Computed values

[SevenNet-l3i5 (machine-learned potential)] Ta3Nb4VN8 (Cm), +2.4% biaxial strain in the (001) plane: elastic strain energy = 22.58 meV atom⁻¹, average in-plane stress (tensile positive) = 13.31 GPa
[PET-OMat-S (machine-learned potential)] Ta2Nb3C5 (R-3m), -0.5% biaxial strain in the (0001) plane: elastic strain energy = 0.878 meV atom⁻¹, average in-plane stress (tensile positive) = -2.483 GPa
[MEAM (force field)] CoFe4Ni3 (I4/mmm), uniaxial [001] strain of +1.5%: elastic strain energy = 1.596 meV atom⁻¹, uniaxial tensile stress (negative in compression) = 3.011 GPa
[PBEsol] copper silver selenide (P4/nmm), uniaxial [110] strain of +0.5%: elastic strain energy = 0.033 meV atom⁻¹, uniaxial tensile stress (negative in compression) = 0.130 GPa
[SevenNet-l3i5 (machine-learned potential)] Mg6O7Zn (C2/m), biaxial ε_∥ = +1%, (100) plane: elastic strain energy = 1.911 meV atom⁻¹, average in-plane stress (tensile positive) = 3.125 GPa
[PBE] ordered Ge0.5Si0.5O2 (C2), biaxial ε_∥ = +3%, (010) plane: elastic strain energy = 7.746 meV atom⁻¹, average in-plane stress (tensile positive) = 2.719 GPa
[PET-OMat-S (machine-learned potential)] CeLaCo2Si2 (P4mm), +0.5% biaxial strain in the (001) plane: elastic strain energy = 0.531 meV atom⁻¹, average in-plane stress (tensile positive) = 0.862 GPa
[PBE] CuAu-ordered In0.5Ga0.5Sb, uniaxial [100] strain of +2.4%: elastic strain energy = 3.423 meV atom⁻¹, uniaxial tensile stress (negative in compression) = 1.363 GPa
[r2SCAN] WSSe, sheet, -1.6% biaxial strain in its plane: elastic strain energy = 8.855 meV atom⁻¹, avg. in-plane σ_2D (tension > 0) = -2.938 N/m
[PBEsol] Ge2PbSn (P-4m2), uniaxial [001] strain of -1%: elastic strain energy = 0.471 meV atom⁻¹, uniaxial tensile stress (negative in compression) = -0.469 GPa
[CHGNet 0.3.0 (machine-learned potential)] CGeSi2 (Cm), biaxial ε_∥ = +2%, (010) plane (remark: doubtful: it relaxed to a cell whose proportions differ from the given one's by over 8%): elastic strain energy = 8.182 meV atom⁻¹, average in-plane stress (tensile positive) = 4.225 GPa
[PET-OMat-S+D3(BJ) (machine-learned potential)] CdCl2-type NiCl2 (R-3m), -1% biaxial strain in the (0001) plane: elastic strain energy = 1.391 meV atom⁻¹, average in-plane stress (tensile positive) = -1.175 GPa
[MACE-MPA-0 (machine-learned potential)] NbSe5Ta (Cm), uniaxial [001] strain of -1.5%: elastic strain energy = 0.363 meV atom⁻¹, uniaxial tensile stress (negative in compression) = -0.217 GPa
[PET-MAD-S 1.6 (machine-learned potential)] GaInO3 (P63/mmc), biaxial ε_∥ = -1.6%, (0001) plane: elastic strain energy = 6.293 meV atom⁻¹, average in-plane stress (tensile positive) = -5.675 GPa
[PBE] C2HfSiV2 (P3m1), biaxial ε_∥ = -3.6%, (0001) plane (remark: doubtful): elastic strain energy = 30.01 meV atom⁻¹
[WC] Al2GaInSe6 (R3), uniaxial [11-20] strain of -1%: elastic strain energy = 0.621 meV atom⁻¹, uniaxial tensile stress (negative in compression) = -0.897 GPa